First-principles data

formula, space group, theory, onset of direct absorption at 1 per μm [eV], calculated onset above band gap [eV], onset of direct absorption at 10 per μm [eV], direct absorption at 589 nm [per μm], efficiency of an ideal solar cell 0.5 μm thick by direct absorption [%]
FeAmO3 (iron americium oxide), No. 62, r2SCAN+U shifted to the HSE06 gap, 2.92, 0.16, 3.09, 0.00, 5.4
Na2BeTe2 (sodium beryllium telluride), No. 72, r2SCAN+rVV10 shifted to the HSE06 gap, 3.29, 0.30, 3.78, 0.00, 2.1